DFT results

Formula, Symmetry, Theory, Remark, Result
rutile WO2, -, SCAN, -, density of states within about 0.2 eV of the Fermi level 0.268 states/eV per atom
GeBi3SbSe7, P3m1, optB88-vdW, doubtful: the gap is so narrow that the bands may be inverted, hole mass (harmonic mean over directions) 0.169 m_e